| compound | system | functional | remark | electron-impact ionisation rate coefficient for Maxwellian electrons at kT = 2 eV [m³/s] | electron-impact ionisation rate coefficient for Maxwellian electrons at kT = 3 eV [m³/s] | electron-impact ionisation rate coefficient for Maxwellian electrons at kT = 5 eV [m³/s] | electron-impact ionisation rate coefficient for Maxwellian electrons at kT = 10 eV [m³/s] |
|---|---|---|---|---|---|---|---|
| gaseous Si(NMe2)3(OiPr) | name: tris(dimethylamino)(isopropoxy)silane | binary-encounter-Bethe (BEB) theory on G0W0 levels//ωB97X-D3(BJ) | not checked against measurements | 1.2e-15 | 8.4e-15 | 5.2e-14 | 2.7e-13 |